Calculations on bct indium with DFT (PBEsol) yield a c44 of 7.89 GPa. When it is measured, the C44 is 6.55 GPa (single crystal, 293 K).
Calculations on CoCuSn2 in No. 187 with PET-OMat-S (machine-learned potential) yield a c44 of 53.51 GPa.